Simulation summary

Compound & Case & Method & Remark & Result \\
\hline
the product complex of the gas-phase protolysis Al(N(CH3)2)3 + HBr → Al(N(CH3)2)2Br + HN(CH3)2 & singlet & ωB97X-D3(BJ) & - & entropy relative to the separated reactants at 298 K and 1 bar -135.9 J/(mol K); Hirshfeld charge of the first reactant fragment 0.12 e \\
product complex of the gas-phase protolysis Rh(EtCp)(chd) + PH3 → Rh(PH2)(chd) + EtCpH & singlet; EtCpH: 1-ethylcyclopentadiene, chd: 1,3-cyclohexadiene & ωB97X-D3(BJ) & - & entropy relative to the separated reactants at 298 K and 1 bar -171.2 J/(mol K); Hirshfeld charge of the first reactant fragment 0.20 e \\
the reactant complex of the gas-phase oxidative addition RhCl3 + SiHCl3 → RhH(SiCl3)Cl3 & singlet & ωB97X-D3(BJ) & a ground state's spin is unsure & entropy relative to the separated reactants at 298 K and 1 bar -175.1 J/(mol K) \\
intermediate in the gas-phase formation of MoO2BrCl and BBr2Cl from MoO2Cl2 and BBr3 via ligand exchange & singlet, with both the reactant and the product bonds & ωB97X-D3(BJ) & - & entropy relative to the separated reactants at 298 K and 1 bar -164.9 J/(mol K); Hirshfeld charge of the first reactant fragment 0.10 e \\
pre-reaction complex of the gas-phase ligand exchange Co(CH2CHCH2)(CO)3 + Al(C2H5)3 → Co(C2H5)(CO)3 + Al(CH2CHCH2)(C2H5)2 & S = 0 & ωB97X-D3(BJ) & - & entropy relative to the separated reactants at 298 K and 1 bar -208.3 J/(mol K); additional inter-reactant Co–Al bond distance 2.86 angstrom; order of the additional cobalt-aluminum bond between the two reacting species from Mayer analysis 0.20; Hirshfeld charge of the first reactant fragment 0.28 e \\
reactant complex of the gas-phase protolysis ZnCl2 + CH3CH(CH3)OH → Zn(CH3CH(CH3)O)Cl + HCl & S = 0 & ωB97X-D3(BJ) & - & entropy relative to the separated reactants at 298 K and 1 bar -138.3 J/(mol K); Hirshfeld charge of the first reactant fragment -0.21 e \\
reactant complex (RC) for the insertion reaction TiBr4 + SiHCl → Ti(SiHBrCl)Br3 in the gas phase & S = 0 & ωB97X-D3(BJ) & - & entropy relative to the separated reactants at 298 K and 1 bar -153.0 J/(mol K); additional inter-reactant Ti–H bond distance 1.90 angstrom; order of the additional titanium-hydrogen bond between the two reacting species from Mayer analysis 0.36; Hirshfeld charge of the first reactant fragment 0.06 e \\
product complex of the gas-phase abstraction Ru(acac)3 + OH → Ru(CH3C(O)CHC(CH2)O)(acac)2 + H2O & triplet; acac: acetylacetonate & ωB97X-D3(BJ) & - & entropy relative to the separated reactants at 298 K and 1 bar -130.9 J/(mol K); Hirshfeld charge of the first reactant fragment 0.20 e; net spin population on the first reactant fragment 2.00 \\
pre-reaction complex of the gas-phase protolysis Ru(CH3O)F4 + CH3OH → Ru(CH3O)2F3 + HF & quartet state & ωB97X-D3(BJ) & - & entropy relative to the separated reactants at 298 K and 1 bar -166.9 J/(mol K); Hirshfeld charge of the first reactant fragment -0.24 e; net spin population on the first reactant fragment 2.99 \\
pre-reaction complex of the gas-phase protolysis WO(CH3O)2F2 + CH3OH → WO(CH3O)3F + HF & S = 0 & ωB97X-D3(BJ) & - & entropy relative to the separated reactants at 298 K and 1 bar -172.7 J/(mol K); Hirshfeld charge of the first reactant fragment -0.18 e \\
pre-reaction complex of the gas-phase protolysis W(OH)Br4 + H2O → W(OH)2Br3 + HBr & total electron spin 1/2 & ωB97X-D3(BJ) & - & entropy relative to the separated reactants at 298 K and 1 bar -146.0 J/(mol K); Hirshfeld charge of the first reactant fragment -0.22 e; net spin population on the first reactant fragment 1.00 \\
reactant complex of the gas-phase oxidative addition Rh(C2H4)Cp + HF → RhH(C2H4)CpF & S = 0 & ωB97X-D3(BJ) & - & entropy relative to the separated reactants at 298 K and 1 bar -113.6 J/(mol K); Hirshfeld charge of the first reactant fragment -0.08 e \\
pre-reaction complex of the gas-phase protolysis Hf(OH)3Cl + H2O → Hf(OH)4 + HCl & S = 0 & ωB97X-D3(BJ) & - & entropy relative to the separated reactants at 298 K and 1 bar -143.0 J/(mol K); Hirshfeld charge of the first reactant fragment -0.17 e \\
pre-reaction complex of the gas-phase protolysis MoOCl4 + CH3CH2OH → MoO(CH3CH2O)Cl3 + HCl & S = 0 & ωB97X-D3(BJ) & - & entropy relative to the separated reactants at 298 K and 1 bar -153.8 J/(mol K); Hirshfeld charge of the first reactant fragment -0.14 e \\
intermediate in the oxidative addition reaction RuCl4 + N2H4 → Ru(NH2)2Cl4 in the gas phase & singlet, with both the reactant and the product bonds & ωB97X-D3(BJ) & a ground state's spin is unsure; spin-contaminated & entropy relative to the separated reactants at 298 K and 1 bar -176.8 J/(mol K) \\
the reactant complex of the gas-phase protolysis Nb(CH3O)Cl4 + CH3OH → Nb(CH3O)2Cl3 + HCl & singlet & ωB97X-D3(BJ) & - & entropy relative to the separated reactants at 298 K and 1 bar -156.7 J/(mol K); Hirshfeld charge of the first reactant fragment -0.18 e \\
pre-reaction complex of the gas-phase ligand exchange WBr5 + SiH2I2 → WBr4I + SiH2BrI & total electron spin 1/2 & ωB97X-D3(BJ) & - & entropy relative to the separated reactants at 298 K and 1 bar -174.8 J/(mol K); Hirshfeld charge of the first reactant fragment -0.18 e; net spin population on the first reactant fragment 1.00 \\
pre-reaction complex of the gas-phase ligand exchange NbH3F2 + AlH3 → NbH4F + AlH2F & S = 0 & ωB97X-D3(BJ) & - & entropy relative to the separated reactants at 298 K and 1 bar -146.4 J/(mol K); additional inter-reactant Nb–Al bond distance 2.80 angstrom; order of the additional niobium-aluminum bond between the two reacting species from Mayer analysis 0.52; additional inter-reactant H–Al bond distance 1.70 angstrom; order of the additional hydrogen-aluminum bond between the two reacting species from Mayer analysis 0.45; Hirshfeld charge of the first reactant fragment 0.08 e \\
product complex of the gas-phase abstraction Sb(N(CH3)2)3 + O → Sb(CH3NCH2)(N(CH3)2)2 + OH & S = 1 & ωB97X-D3(BJ) & - & entropy relative to the separated reactants at 298 K and 1 bar -84.9 J/(mol K); additional inter-reactant Sb–O bond distance 1.97 angstrom; order of the additional antimony-oxygen bond between the two reacting species from Mayer analysis 0.96; Hirshfeld charge of the first reactant fragment 0.36 e; net spin population on the first reactant fragment 1.98 \\
pre-reaction complex of the gas-phase protolysis AlH(CH3)2 + H2O2 → AlH(CH3)(OOH) + CH4 & S = 0 & ωB97X-D3(BJ) & - & entropy relative to the separated reactants at 298 K and 1 bar -162.7 J/(mol K); Hirshfeld charge of the first reactant fragment -0.18 e \\
product complex of the gas-phase protolysis Ta((CH3)3CN)(N(CH3)2)3 + H2O2 → Ta((CH3)3CN)(N(CH3)2)2(OOH) + HN(CH3)2 & S = 0 & ωB97X-D3(BJ) & - & entropy relative to the separated reactants at 298 K and 1 bar -184.4 J/(mol K); Hirshfeld charge of the first reactant fragment 0.08 e \\
pre-reaction complex of the gas-phase ligand exchange PtF6 + In(CH3)3 → Pt(CH3)F5 + In(CH3)2F & S = 1 & ωB97X-D3(BJ) & - & entropy relative to the separated reactants at 298 K and 1 bar -136.6 J/(mol K); additional inter-reactant F–In bond distance 2.14 angstrom; order of the additional fluorine-indium bond between the two reacting species from Mayer analysis 0.43; Hirshfeld charge of the first reactant fragment -0.87 e; net spin population on the first reactant fragment 0.05 \\
pre-reaction complex of the gas-phase protolysis Ta(NH2)3Cl2 + NH3 → Ta(NH2)4Cl + HCl & S = 0 & ωB97X-D3(BJ) & - & entropy relative to the separated reactants at 298 K and 1 bar -139.6 J/(mol K); Hirshfeld charge of the first reactant fragment -0.25 e \\
reactant complex of the gas-phase ligand exchange Rh(EtCp)(chd) + AlCl3 → Rh(chd)Cl + Al(EtCp)Cl2 & singlet; chd: 1,3-cyclohexadiene & ωB97X-D3(BJ) & - & entropy relative to the separated reactants at 298 K and 1 bar -175.3 J/(mol K); Hirshfeld charge of the first reactant fragment 0.35 e \\
reactant complex of the gas-phase protolysis TaH3Cp2 + CH3CH2OH → TaH2(CH3CH2O)Cp2 + H2 & S = 0 & ωB97X-D3(BJ) & - & entropy relative to the separated reactants at 298 K and 1 bar -146.8 J/(mol K); Hirshfeld charge of the first reactant fragment 0.04 e \\
the reactant complex of the gas-phase addition WOF4 + HCOOH → W(HCOO)(OH)F4 & singlet & ωB97X-D3(BJ) & - & entropy relative to the separated reactants at 298 K and 1 bar -167.7 J/(mol K); additional inter-reactant F–H bond distance 1.41 angstrom; order of the additional fluorine-hydrogen bond between the two reacting species from Mayer analysis 0.21; Hirshfeld charge of the first reactant fragment -0.19 e \\
an intermediate of the gas-phase ligand exchange NbBr5 + BCl3 → NbBr4Cl + BBrCl2 & singlet, with both the old and the new bonds & ωB97X-D3(BJ) & - & entropy relative to the separated reactants at 298 K and 1 bar -161.7 J/(mol K); Hirshfeld charge of the first reactant fragment 0.19 e \\
the reactant complex of the gas-phase ligand exchange Cu(iPr-amd) + BCl3 → CuCl + BCl2N(C(CH3)(NCH(CH3)2))(CH(CH3)2) & singlet; iPr-amd: N,N'-diisopropylacetamidinate & ωB97X-D3(BJ) & - & entropy relative to the separated reactants at 298 K and 1 bar -173.4 J/(mol K); additional inter-reactant Cu–B bond distance 2.07 angstrom; order of the additional copper-boron bond between the two reacting species from Mayer analysis 0.44; Hirshfeld charge of the first reactant fragment 0.13 e \\
the reactant complex of the gas-phase protolysis Al(CH3)2Cl + HN(CH3)2 → Al(N(CH3)2)(CH3)Cl + CH4 & singlet & ωB97X-D3(BJ) & - & entropy relative to the separated reactants at 298 K and 1 bar -176.8 J/(mol K); Hirshfeld charge of the first reactant fragment -0.34 e \\
the product complex of the gas-phase ligand exchange In(CH3)3 + SiF4 → In(CH3)2F + SiF3CH3 & singlet & ωB97X-D3(BJ) & - & entropy relative to the separated reactants at 298 K and 1 bar -158.4 J/(mol K); additional inter-reactant In–F bond distance 2.30 angstrom; order of the additional indium-fluorine bond between the two reacting species from Mayer analysis 0.19; Hirshfeld charge of the first reactant fragment 0.37 e \\
pre-reaction complex of the gas-phase protolysis W(NH2)3Cl3 + NH3 → W(NH2)4Cl2 + HCl & S = 0 & ωB97X-D3(BJ) & - & entropy relative to the separated reactants at 298 K and 1 bar -147.4 J/(mol K); Hirshfeld charge of the first reactant fragment -0.23 e \\
product complex of the gas-phase ligand exchange Cu(iPr-amd) + TiCl4 → CuCl + Ti(iPr-amd)Cl3 & singlet; iPr-amd: N,N'-diisopropylacetamidinate & ωB97X-D3(BJ) & - & entropy relative to the separated reactants at 298 K and 1 bar -181.8 J/(mol K); additional inter-reactant Cu–Ti bond distance 2.73 angstrom; order of the additional copper-titanium bond between the two reacting species from Mayer analysis 0.17; additional inter-reactant Cu–Cl bond distance 2.19 angstrom; order of the additional copper-chlorine bond between the two reacting species from Mayer analysis 0.55; Hirshfeld charge of the first reactant fragment 0.45 e \\